Computed values

H-covered Ge(110), reaction H* + H* → H2(g) (recombinative desorption) at two top atoms that face each other across a trough (Ge-H and Ge-H), surface cell area 1.36 nm²
functional: r2SCAN+rVV10
H-H distance at the transition state (a bond that the reaction forms): 0.77 Å
Ge-H distance at the transition state (a bond that the reaction breaks, shorter of two): 2.51 Å
Ge-H distance at the transition state (a bond that the reaction breaks, longer of two): 2.51 Å
lower bound on the transition state's imaginary frequency: 222 cm-1